Computed values

Crystal, Symmetry, Theory, Result
strontium yttrium nickel germanide (SrYNi₂Ge₄), Amm2, r2SCAN, unscreened plasma energy of free electrons 4.66 eV; least unscreened plasma energy over polarisations 3.37 eV; lowest plasmon 15.29 eV; sunlight absorbed by an opaque piece 46 %; daylight through a 10 nm film 33 %; width of hyperbolic range 0.00 eV
Sc-Ag-Au compound Sc₄AgAu₃, R3̄m, r2SCAN, unscreened plasma energy of free electrons 4.71 eV; least unscreened plasma energy over polarisations 4.48 eV; lowest plasmon 11.72 eV; plasmonic quality −ε1/ε2 at 633 nm 0.48; sunlight absorbed by an opaque piece 42 %; daylight through a 10 nm film 57 %
Li-Ir-Ga compound Li₃Ir₂Ga₃, R3m, r2SCAN, unscreened plasma energy of free electrons 5.53 eV; least unscreened plasma energy over polarisations 3.79 eV; lowest plasmon 14.89 eV; plasmonic quality −ε1/ε2 at 633 nm 0.81; sunlight absorbed by an opaque piece 30 %; daylight through a 10 nm film 33 %
Y-Ni-Au compound Y₂NiAu₃, Pmm2, r2SCAN, unscreened plasma energy of free electrons 4.82 eV; least unscreened plasma energy over polarisations 4.31 eV; lowest plasmon 11.53 eV; plasmonic quality −ε1/ε2 at 633 nm 0.41; sunlight absorbed by an opaque piece 40 %; daylight through a 10 nm film 35 %
scandium nickel carbide (Sc₂Ni₆C), P4/mmm, r2SCAN, unscreened plasma energy of free electrons 2.81 eV; least unscreened plasma energy over polarisations 2.16 eV; lowest plasmon 10.84 eV; plasmonic quality −ε1/ε2 at 633 nm 0.22; sunlight absorbed by an opaque piece 44 %; daylight through a 10 nm film 24 %
Zn-Ga compound Zn₁₇Ga₂, R3̄m, r2SCAN, unscreened plasma energy of free electrons 6.06 eV; least unscreened plasma energy over polarisations 5.94 eV; lowest plasmon 12.12 eV; plasmonic quality −ε1/ε2 at 633 nm 1.2; sunlight absorbed by an opaque piece 16 %; daylight through a 10 nm film 10 %
Zr6AlP2, P-62m, r2SCAN, unscreened plasma energy of free electrons 2.31 eV; least unscreened plasma energy over polarisations 1.76 eV; lowest plasmon 17.87 eV; plasmonic quality −ε1/ε2 at 633 nm 0.25; sunlight absorbed by an opaque piece 44 %; daylight through a 10 nm film 26 %
cesium thallium fluoride (Cs₂TlF₆), Fm3̄m, r2SCAN, unscreened plasma energy of free electrons 0.63 eV; lowest plasmon 0.47 eV; width of clear window above plasmon 0.46 eV; sunlight absorbed by an opaque piece 85 %; daylight through a 10 nm film 66 %; mean interband ε2 from 800 to 2500 nm 1.0